DFT results

formula; symmetry; system; theory; remark; net moment [μB per atom]
FeCoPt(110) surface; I4mm, No. 107; t_film = 7.6 Å; HSE06; -; 1.91
RuCo2Ni2Al5; Amm2; (010) surface, 8.0 Å film; vdW-DF2; -; 0.00
CoPtNi3; I4mm, No. 107; -; TM; -; 0.79
Y2RuCo(110) surface; Fm-3m, No. 225; t_film = 11.8 Å; r2SCAN; -; 0.36
La2PdCuO6; -; (11-20) surface slab, thickness t ≈ 8 Å; PBEsol; -; 0.02
MnFe2CoPt2; P4mm; -; PBEsol; doubtful; 0.92
Ti3Au4(100) surface; I4/mmm, No. 139; t_film = 5.0 Å; PBEsol; doubtful: the cell isn't fully relaxed; 0.16
MnAsSe; -; (001) surface slab, around 8 Å in thickness, indices relative to the ordered structure's axes, outermost As exchanged for Bi; v2-sregTM; doubtful; 0.67